tetragonal ThIr2Ge2 (space group #129) by GGA-PBEsol -> density of states within about 0.4 eV of the Fermi level 0.509 states/eV per atom
D1a WNi4 by BEEF-vdW -> density of states within about 0.4 eV of the Fermi level 0.989 states/eV per atom